Computed values

CuFeO(PO4) (Pnma), at 300 K; r2SCAN+U; a-axis κph within one 100 nm crystallite: 2.2 W/m·K; intragranular κ_lat along the b axis (grain size 100 nm): 4.3 W/m·K; single-grain lattice thermal conductivity κl (c axis, 100 nm grain): 3.7 W/m·K
monoclinic BaBiBO4 (No. 11), at 300 K; r2SCAN; a-axis κph within one 100 nm crystallite: 0.99 W/m·K; intragranular κ_lat along the b axis (grain size 100 nm): 3.0 W/m·K; single-grain lattice thermal conductivity κl (c axis, 100 nm grain): 1.7 W/m·K